{"formula": "ZnGeAs2", "sg": "R3m", "xc": "r2SCAN", "volume-normalised absorption cross-section of a small spherical particle in water over 400–700 nm [μm²/μm³]": 6.3, "volume-normalised absorption cross-section of a small spherical particle in water over 700–1350 nm [μm²/μm³]": 4.8}